| crystal | symmetry | case | method | E_f [eV] |
|---|---|---|---|---|
| LaScGa6 | P4/mmm | neutral N interstitial, 32-atom cell, from the pure elements | PBEsol | 0.19 |